DFT results

ZrRuSi (space group P21/m); DFT (LDA); density of states within about 0.4 eV of the Fermi level 0.524 states/eV per atom